## trigonal TiV2S4Se2 (P-3m1), keeping the TiSn2S4Se2 lattice
rVV10 results
net spin moment: 0.2 μ_B/atom